Crystal; Symmetry; Case; Method; Remark; Result
unpassivated Mo(110) surface; -; "reaction Cl* + SiH3* → SiH3Cl (ligand's removal by a reducing agent's fragment; following SiH3Cl → SiH3* + Cl*; the grafted Si is bonded to three Mo of the surface), in-plane supercell area 1.12 nm²"; RPBE//r2SCAN+rVV10; not checked against measurements; reaction energy (to the separated products) 2.57 eV
OH-terminated α-cristobalite SiO2(101) with 4.9 single Si-OH groups per nm²; -; band of the O-H stretch of hydrogen-bonded OH bonded to Si (one mode per cell) at the reacting site after the step Hf-O-H* + ZrCl4 → Hf-O-ZrCl3* + HCl (earlier: HfCl4 binds at O-H and loses Cl as HCl, then H2O replaces the grafted group's Cl with OH, releasing HCl (three times)), 1.6 nm² per periodic cell; PBEsol; "not checked against measurements; the product may have lower forms; rough, from few k-points"; infrared intensity (per cell, summed over both in-plane directions) 1300 km/mol
zinc-blende SiGe; F-43m; interstitial C, an ordered alloy, net spin 1 μB at charge +1 and 0 μB at charge 0; HSE06 + one-dimensional multiphonon theory; such values missed their lab check badly, and real capture can be far faster; "direct multiphonon capture cross-section at 300 K (hole capture at charge 0) 2.9e-15 cm²; direct multiphonon capture cross-section at 150 K (hole capture at charge 0) 1.9e-15 cm²; direct multiphonon capture cross-section at 450 K (hole capture at charge 0) 3.8e-15 cm²; direct multiphonon capture coefficient at 300 K (hole capture at charge 0) 5e-08 cm³/s; activation energy of the capture cross-section near 300 K (hole capture at charge 0) 0.02 eV"
N occupying the oxygen site in amorphous 1:4:1 In-Ga-Zn oxide; -; at the oxygen site bound to gallium at 1.87 and 2.10 Å and to indium at 2.18 Å before defect formation; r2SCAN; "a learned potential made the glass; not checked against measurements, and a related check on crystals missed; a single hole may be bound too weakly; one site in one model"; "transition level below conduction band (+1/0) 1.46 eV; transition level below conduction band (0/-1) 0.13 eV; transition level above valence band (+1/0) 0.23 eV; transition level above valence band (0/-1) 1.55 eV"
HCl on AlN(0001) terminated by a 3:1 mix of NH2 and NH3 on the top Al atoms; -; coverage 1.00 per nm², reacted: split into Cl (unbound) and H (on N), 1 Cl-H bond opened; RPBE-D3//r2SCAN+rVV10; "not checked against measurements; the slab has an unscreened polarization field; other products may be lower"; reactive adsorption energy from the gas (negative if exothermic) -1.12 eV
the aqueous cleavage of the Si-N bond of SiF3-NHSi(OH)3 (a cluster model of silicon nitride) by HF; -; 3 further explicit waters, etchant at 1 mol/L, associative path; ωB97M-V/SMD//B3LYP-D4; "this method missed its lab check; the change with temperature is unreliable; ωB97M-V's Si-N barriers are far below those from measured etch rates"; "Gibbs energy barrier at 80 °C (largest rise from the reactants or any minimum reached first) 38.7 kJ/mol; log10 of the Eyring rate per bond in s⁻¹ (80 °C, 1 mol/L of etchant) 7.1"
a-InGaZnO4 at a low density of 5.24 g/cm³; -; "O atom (bonded to 2 In and 2 Zn; 2.79 Å from the defect) at interstitial H (charge -1; as H on metal; nearest metals Ga at 1.6 Å, Zn at 2.4 Å, Zn at 2.4 Å, Zn at 2.8 Å and In at 3.0 Å)"; r2SCAN; "such values missed their lab check; a learned potential made the glass; usually not the lowest form at this charge"; "quadrupole coupling C_Q of ¹⁷O -1.80 MHz; field-gradient asymmetry η 0.73"
gas-phase reaction SiCl2 → SiCl + Cl; -; -; ωB97M-V//PBE0-D3(BJ); -; "bond dissociation enthalpy at 298 K 443.6 kJ/mol; Gibbs energy of reaction at 298 K and 1 bar 408 kJ/mol; Gibbs energy of reaction at 500 K and 1 bar 383 kJ/mol; Gibbs energy of reaction at 700 K and 1 bar 358 kJ/mol"